Calculated properties

AgIrF₇ (space group Pnma)
functional: DFT-r2SCAN
D_calc: 4.96 g cm⁻³

RaEu2NiO5 (space group Immm)
functional: r2SCAN+U
D_calc: 8.50 g cm⁻³
formation energy with SOC: -2.698 eV atom⁻¹

Rb₂CoCl₄ (space group Pnma)
functional: r2SCAN+U+rVV10
D_calc: 3.01 g cm⁻³

Na2Li2B2O5 (space group Cmcm)
functional: DFT-r2SCAN
D_calc: 2.46 g cm⁻³

Sr8La3Ru3O21 (space group P1)
functional: DFT-r2SCAN
D_calc: 5.59 g cm⁻³

Sr₂BiGaO₅ (space group Cmc2₁)
functional: DFT-r2SCAN
D_calc: 6.46 g cm⁻³

(NH₄)₂SnF₆ (space group P-3m1)
functional: r2SCAN+rVV10
remark: elastically unstable
D_calc: 3.09 g cm⁻³

TlReF₆ (space group C2/m)
functional: DFT-r2SCAN
D_calc: 6.32 g cm⁻³